According to DFT (r2SCAN), orthorhombic Ge1 La6 Zn5 (space group Cmmm) has a shear modulus of 25.4 GPa, a Young's modulus of 65.4 GPa, a Poisson ratio of 0.29, a density of 6.44 g/cm³, a hydrostatic bulk modulus of 51.5 GPa and a universal anisotropy index of 0.46.

According to r2SCAN+rVV10, monoclinic tin sesquiselenide (Sn₂Se₃) (space group Cc) has a shear modulus of 9.4 GPa, a Young's modulus of 24.4 GPa, a Poisson ratio of 0.29, a density of 5.02 g/cm³, a hydrostatic bulk modulus of 18.0 GPa and a universal anisotropy index of 2.9.

According to DFT (r2SCAN), monoclinic C1 Ga2 Ru2 Sr2 (space group C2/m) has a shear modulus of 32.5 GPa, a Young's modulus of 79.8 GPa, a Poisson ratio of 0.23, a density of 6.04 g/cm³, a hydrostatic bulk modulus of 45.5 GPa and a universal anisotropy index of 1.5.

Measurements on Al2 N2 O3 Si1 Sr1 (P212121) find a density of 3.701 g/cm³ (orthorhombic, calculated from lattice parameters). At the DFT (r2SCAN) level, orthorhombic Al2 N2 O3 Si1 Sr1 (space group P2₁2₁2₁) shows a shear modulus of 69.3 GPa, a Young's modulus of 176 GPa, a Poisson ratio of 0.27, a density of 3.63 g/cm³, a hydrostatic bulk modulus of 124 GPa and a universal anisotropy index of 0.13.

According to DFT (r2SCAN), orthorhombic Ge1 Pt2 Zr1 (space group Cmcm) has a shear modulus of 65.0 GPa, a Young's modulus of 175 GPa, a Poisson ratio of 0.35, a density of 13.7 g/cm³, a hydrostatic bulk modulus of 193 GPa and a universal anisotropy index of 0.42.

At the DFT (r2SCAN) level, tetragonal Ge2 Hf1 Ni1 (space group P4/nmm) shows a shear modulus of 75.0 GPa, a Young's modulus of 190 GPa, a Poisson ratio of 0.27, a density of 10.1 g/cm³, a hydrostatic bulk modulus of 136 GPa and a universal anisotropy index of 0.42.

According to DFT (r2SCAN), orthorhombic Hf1 Sc1 Si2 (space group Amm2) has a shear modulus of 86.7 GPa, a Young's modulus of 213 GPa, a Poisson ratio of 0.23, a density of 6.68 g/cm³, a hydrostatic bulk modulus of 132 GPa and a universal anisotropy index of 0.74.

According to DFT (r2SCAN), rhombohedral Ni3 Pt2 (space group R3̄m) has a shear modulus of 105 GPa, a Young's modulus of 272 GPa, a Poisson ratio of 0.30, a density of 14.6 g/cm³, a hydrostatic bulk modulus of 222 GPa and a universal anisotropy index of 0.48.

At the DFT (r2SCAN) level, tetragonal Mg1 Pd6 Y1 (space group P4/mmm) shows a shear modulus of 43.1 GPa, a Young's modulus of 117 GPa, a Poisson ratio of 0.36, a density of 9.62 g/cm³, a hydrostatic bulk modulus of 138 GPa and a universal anisotropy index of 2.0.

According to DFT (r2SCAN), tetragonal Ag1 N1 Pd1 Sr2 (space group P4/mmm) has a shear modulus of 30.2 GPa, a Young's modulus of 78.0 GPa, a Poisson ratio of 0.29, a density of 5.96 g/cm³, a hydrostatic bulk modulus of 59.8 GPa and a universal anisotropy index of 0.62.

According to DFT (r2SCAN), orthorhombic C2 U1 W1 (space group Pnma) has a shear modulus of 154 GPa, a Young's modulus of 384 GPa, a Poisson ratio of 0.25, a density of 14.6 g/cm³, a hydrostatic bulk modulus of 251 GPa and a universal anisotropy index of 0.11.

According to DFT (r2SCAN), trigonal Fe5 Sn1 (space group P3̄m1) has a shear modulus of 55.2 GPa, a Young's modulus of 147 GPa, a Poisson ratio of 0.33, a density of 8.38 g/cm³, a hydrostatic bulk modulus of 147 GPa and a universal anisotropy index of 4.7.

At the DFT (r2SCAN) level, hexagonal Ge2 Mn3 Sc3 Si1 (space group P6̄2m) shows a shear modulus of 70.6 GPa, a Young's modulus of 170 GPa, a Poisson ratio of 0.20, a density of 5.17 g/cm³, a hydrostatic bulk modulus of 95.0 GPa and a universal anisotropy index of 0.23.

At the DFT (r2SCAN) level, Y3ZnSi3 (space group Imm2) shows a shear modulus of 66.3 GPa, a Young's modulus of 160 GPa, a Poisson ratio of 0.21, a density of 4.72 g/cm³, a hydrostatic bulk modulus of 90.2 GPa and a universal anisotropy index of 0.21.

Experiment gives NiAsSe (jolliffeite, Pa-3) a density of 7.1 g/cm³. According to DFT (r2SCAN), NiAsSe (space group P213) has a shear modulus of 61.3 GPa, a Young's modulus of 155 GPa, a Poisson ratio of 0.26, a density of 7.08 g/cm³, a hydrostatic bulk modulus of 109 GPa and a universal anisotropy index of 0.11.

At the DFT (r2SCAN) level, Mg14CuGa (space group P-6m2) shows a shear modulus of 24.8 GPa, a Young's modulus of 62.6 GPa, a Poisson ratio of 0.26, a density of 2.35 g/cm³, a hydrostatic bulk modulus of 43.8 GPa and a universal anisotropy index of 0.06.

At the DFT (r2SCAN) level, orthorhombic Tb1 Zn3 (space group Pnma) shows a shear modulus of 43.2 GPa, a Young's modulus of 110 GPa, a Poisson ratio of 0.27, a density of 8.17 g/cm³, a hydrostatic bulk modulus of 80.7 GPa and a universal anisotropy index of 0.47.

According to DFT (r2SCAN), rhombohedral Fe3 Ru3 V2 (space group R3m) has a shear modulus of 114 GPa, a Young's modulus of 293 GPa, a Poisson ratio of 0.29, a density of 9.17 g/cm³, a hydrostatic bulk modulus of 228 GPa and a universal anisotropy index of 0.02.

According to DFT (r2SCAN), monoclinic Pd4 Sc3 Zn2 (space group C2/m) has a shear modulus of 36.2 GPa, a Young's modulus of 98.1 GPa, a Poisson ratio of 0.36, a density of 7.58 g/cm³, a hydrostatic bulk modulus of 114 GPa and a universal anisotropy index of 1.1.

At the DFT (r2SCAN) level, SrMg4Sn3 (space group P4/mmm) shows a shear modulus of 28.4 GPa, a Young's modulus of 70.2 GPa, a Poisson ratio of 0.23, a density of 4.12 g/cm³, a hydrostatic bulk modulus of 44.1 GPa and a universal anisotropy index of 0.23.

At the DFT (r2SCAN) level, rhombohedral O12 Sc6 Te1 (space group R3̄) shows a shear modulus of 85.0 GPa, a Young's modulus of 220 GPa, a Poisson ratio of 0.29, a density of 4.53 g/cm³, a hydrostatic bulk modulus of 178 GPa and a universal anisotropy index of 0.50.

At the DFT (r2SCAN) level, orthorhombic Cu1 Mg14 O16 Zn1 (space group Pmmm) shows a shear modulus of 122 GPa, a Young's modulus of 295 GPa, a Poisson ratio of 0.21, a density of 4.03 g/cm³, a hydrostatic bulk modulus of 169 GPa and a universal anisotropy index of 0.24.

According to DFT (r2SCAN), rhombohedral Ba1 Pd2 Zn1 (space group R3̄m) has a shear modulus of 23.4 GPa, a Young's modulus of 61.4 GPa, a Poisson ratio of 0.31, a density of 7.37 g/cm³, a hydrostatic bulk modulus of 53.2 GPa and a universal anisotropy index of 1.2.

In experiments on F5 Ga1 Mn1 (α, MnCrF5 type, Cmmm), the density is 4.09 g/cm³ (297 K). According to r2SCAN+U, monoclinic F5 Ga1 Mn1 (space group C2/c) has a shear modulus of 36.1 GPa, a Young's modulus of 95.1 GPa, a Poisson ratio of 0.32, a density of 4.08 g/cm³, a hydrostatic bulk modulus of 86.6 GPa and a universal anisotropy index of 3.1.

According to DFT (r2SCAN), orthorhombic Dy1 Pd1 Sn1 (space group Pnma) has a shear modulus of 41.0 GPa, a Young's modulus of 109 GPa, a Poisson ratio of 0.32, a density of 9.80 g/cm³, a hydrostatic bulk modulus of 101 GPa and a universal anisotropy index of 0.30.

At the DFT (r2SCAN) level, monoclinic Ca2 O8 Te3 (space group C2/c) shows a shear modulus of 19.9 GPa, a Young's modulus of 48.4 GPa, a Poisson ratio of 0.21, a density of 4.07 g/cm³, a hydrostatic bulk modulus of 28.1 GPa and a universal anisotropy index of 0.96.

At the r2SCAN+rVV10 level, tetragonal Cu3 In3 Se8 Si1 (space group P4̄) shows a shear modulus of 22.6 GPa, a Young's modulus of 59.5 GPa, a Poisson ratio of 0.32, a density of 5.44 g/cm³, a hydrostatic bulk modulus of 53.7 GPa and a universal anisotropy index of 0.94.

According to DFT (r2SCAN), YV6Sn6 (space group P6/mmm) has a shear modulus of 88.3 GPa, a Young's modulus of 216 GPa, a Poisson ratio of 0.22, a density of 7.67 g/cm³, a hydrostatic bulk modulus of 129 GPa and a universal anisotropy index of 0.05.

According to DFT (r2SCAN), Zr5Zn4Al (space group P4/mmm) has a shear modulus of 39.5 GPa, a Young's modulus of 106 GPa, a Poisson ratio of 0.34, a density of 6.67 g/cm³, a hydrostatic bulk modulus of 113 GPa and a universal anisotropy index of 4.3.

At the DFT (r2SCAN) level, tetragonal Au1 Hf1 Rh1 (space group P4/nmm) shows a shear modulus of 46.2 GPa, a Young's modulus of 127 GPa, a Poisson ratio of 0.38, a density of 15.3 g/cm³, a hydrostatic bulk modulus of 176 GPa and a universal anisotropy index of 3.4.

At the DFT (r2SCAN) level, DyNiGe3 (space group Cmmm) shows a shear modulus of 69.2 GPa, a Young's modulus of 171 GPa, a Poisson ratio of 0.24, a density of 8.22 g/cm³, a hydrostatic bulk modulus of 107 GPa and a universal anisotropy index of 0.19.

According to DFT (r2SCAN), tetragonal Ag1 Ba2 O6 Sb1 (space group I4/m) has a shear modulus of 43.3 GPa, a Young's modulus of 115 GPa, a Poisson ratio of 0.33, a density of 6.83 g/cm³, a hydrostatic bulk modulus of 108 GPa and a universal anisotropy index of 1.6.